Computed values

clean TiN(100) surface, C atom (bonded to 3 H and S) of intact adsorbed MeSH, adsorbed at a surface density of 0.86 × 10¹⁴ per cm²
functional: PBEsol ΔSCF on r2SCAN+rVV10 geometries
remark: not checked against measurements
core-level C 1s binding-energy shift (relative to C bonded to 3 H and S in gaseous MeSH, after adding the adsorbate-free surface's work function): -2.42 eV

Cr(CO)$_6$ adsorbed at the bare (0001) face of α-Al$_2$O$_3$, molecularly adsorbed at 0.73 per nm²
functional: r2SCAN+rVV10
remark: not checked against measurements
energy of adsorption, negative when adsorption is favorable: -1.30 eV

free-standing (110) film of 16 cation layers cut from zinc blende (F-43m) AlN, orientation given in the axes of a 4.4 × 4.4 × 4.4 Å cell, both faces clean
functional: LDA on r2SCAN+rVV10 geometries
remark: not checked against measurements
E$_{surf}$ (mean of both faces): 2.59 J m⁻²
total energy minus that of bulk wurtzite (B4, P63mc): 317.6 meV per cation
energy of the crystal that it was cut from relative to the bulk wurtzite (P63mc) phase: 45.3 meV per cation
absolute difference in E$_{vac}$ between the top and bottom surfaces: 0.00 eV

bare, unpassivated ($\bar{1}$11) surface of the monoclinic polymorph of ZrO$_2$, surface Zr atom (bonded to 6 O, and to N of the adsorbate; 1.1 Å below the adsorbate-free surface's top heavy atom) beside intact adsorbed aniline, adsorbed at a surface density of 0.75 × 10¹⁴ per cm²
functional: r2SCAN on r2SCAN+rVV10 geometries
initial-state Bader charge of Zr (no core hole): 2.64 e
Bader charge on Zr in the core-hole state, including the charge of the hole: 2.66 e

amorphous In-Ga-Zn oxide (In:Ga:Zn = 5:1:6), Zn atom (bonded to 4 O at 1.90 to 1.99 Å), defect-free, quenched sample 2
functional: LAK on r2SCAN geometries
remark: such values missed their lab check; a learned potential made the glass
⁶⁷Zn quadrupolar coupling constant C_Q: -14.6 MHz

reaction AlH(Cp)* → AlH* + (Cp)* on Al/Ir-terminated IrAl(110)
functional: RPBE//rev-vdW-DF2
remark: this method puts whole depositions too far uphill
reaction energy with each species adsorbed separately: 0.05 eV

β-Si$_3$N$_4$(0001) with NH$_2$ and NH coverages of 6.0 and 6.0 nm⁻², band of the symmetric C-H stretch of CH3 bonded to N (one mode per cell) at the reacting site after the step N-H* + SiMe2(NMe2)2 → N-SiMe(NMe2)2* + CH4, computational cell 1.5 nm² in area
functional: r2SCAN+rVV10
remark: the product may have lower forms
d$_{avg}$ of the bonds involved in the stretching mode: 1.102 angstrom
Cartesian interatomic force constant along the bond: 27.2 eV/Å²

a-InGaZnO (In:Ga:Zn = 4:2:3), In atom (with a share of the trapped electrons; neighbours O at 2.19, 2.20, 2.24, 2.28 and 2.63 Å; nearest metal Ga at 2.78 Å; 1.84 Å from the defect) at an O vacancy (charge 0; the missing O was bonded to 2 In and 1 Ga; nearest metals Ga at 1.4 Å, In at 1.8 Å, In at 2.3 Å, Zn at 2.7 Å and Zn at 3.4 Å)
functional: LAK ΔSCF on r2SCAN geometries
remark: not checked against measurements; a learned potential made the glass
In 3d XPS binding energy shift vs. the mean over In atoms in the defect-free film: -0.32 eV

Si substituting for Al at the Σ3 (111)[1-10] symmetric tilt grain boundary in CsCl-type RuAl, 3.24 solute atoms per nm²
functional: LAK + Landauer transport
remark: the same calculation in r2SCAN missed its lab check on pure metals' clean boundaries; the solute hardly binds there; the solute's site lies off the boundary plane; may not be converged
added area-specific resistance vs. the undoped boundary: -0.12 fΩ m²
ASR (area-specific resistance): 1.41 fΩ m²
average probability of electron reflection: 66.2 %
ballistic Landauer conductance per unit area: 0.4693 ×10¹⁵ S/m²

SiO$_2$(101) (α-cristobalite) terminated by 2.4 OH and 2.4 trimethylsilyloxy groups per nm², band of the Si-O stretch of OH bonded to Si (mixed with the motion of the slab's own bonds; 4 modes per cell), computational cell 1.6 nm² in area
functional: DFT-PBEsol
remark: such values missed their lab check in r2SCAN+rVV10; one of several forms of this termination
intensity-weighted average harmonic wavenumber: 940 cm⁻¹

clean Mo(110) surface, reaction [C2H3O]* + Hf(NMe2)4 → NMe2* + [C2H3O]Hf(NMe2)3* (Hf(NMe2)4 = tetrakis(dimethylamido)hafnium) at a full inhibitor layer of acetic acid (bound by AcOH → C2H3O* + O* + ½ H2; 3.9 per nm²), supercell area 1.54 nm², p$_{gas}$ = 10 Pa
functional: transition-state theory on r2SCAN+rVV10
remark: not checked against measurements; the product can fall back, so it assumes a further step that takes 1 s; with estimated vibrations
log10 of the net rate per site in s⁻¹ at 150 °C, for this reaction in the absence of competing ones: -10.0
log10 of the net rate per site in s⁻¹ at 250 °C, for this reaction in the absence of competing ones: -11.7
log10 of the net rate per site in s⁻¹ at 350 °C, for this reaction in the absence of competing ones: -12.9

near-interfacial Si DB (three back bonds to C) with added H in a stack of SiO$_2$ on (1$\bar{1}$00)-face 4H-SiC, interface 1, 0.3 Å inside the 4H-SiC
functional: DFT-HSE06
remark: one site in one model; shallow levels aren't counted; a lower structure may be missing
thermodynamically stable charge state over the entire 4H-SiC band gap: 0.00 e

Ga-substituted wurtzite Al$_{0.67}$Sc$_{0.33}$N (8.33% cation-site substitution), zero stress, one Al$_{28}$Sc$_{16}$Ga$_4$N$_{48}$ SQS supercell, best unconstrained minimum-energy path found for switching 48 f.u.
functional: DFT-PBEsol
remark: not checked against measurements
ferroelectric switching barrier: 62.1 meV per formula unit

a-InGaZnO (In:Ga:Zn = 3:1:1), In atom (bonded to 5 O; 3.62 Å from the defect) at an O vacancy holding one H (charge -1; as H on metal; the missing O was bonded to 3 In; nearest metals In at 1.8 Å, In at 2.0 Å, In at 2.5 Å, Zn at 2.6 Å and In at 3.6 Å)
functional: HSE06 on r2SCAN geometries
remark: such values missed their lab check, which had only other elements; a learned potential made the glass; metals trap two of the electrons, and in HSE06 such forms are almost never as stable as charge +1
¹¹⁵In NQCC (C_Q): -323 MHz

InGaZnO$_4$ in a low-density amorphous state at 4.75 g/cm³, O atom (bonded to 1 In and 2 Zn; 3.46 Å from the defect) at interstitial H (charge +1; as a hydroxyl; nearest metals In at 2.7 Å, In at 2.8 Å, Zn at 2.9 Å, In at 3.2 Å and In at 3.6 Å)
functional: DFT-r2SCAN
remark: not checked against measurements; a learned potential made the glass; includes a lasting rearrangement of the glass; without the cell's charged background, about 0.2 eV higher per unit of positive charge; with the core hole its sign may differ
O 1s binding energy shift in the initial-state approximation, relative to the O mean in the pristine film: -0.30 eV
defect-induced initial-state shift in the O 1s binding energy of the same atom: -0.06 eV

bare Ta(110) surface, ordered monolayer of the thiol C6H6S (R-SH → RS* + ½ H2, R = phenyl), 4.35 molecules/nm², 2 per cell
functional: optB88-vdW on rev-vdW-DF2 geometries
remark: this kind of calculation missed its lab check; such changes were mostly too negative; noisy by about 0.05 eV
ΔΦ: -2.05 eV